DFT results

According to HSE06@PBE, SbBN₂ [P3̄m1] ([0001] axis strained uniaxially by +3%) has a theoretical bandgap energy of 2.37 eV.
At the PBE+D3 level, Ga₃AsSb₂ [P3m1] shows a cell volume per atom of 27.7 Å³/atom.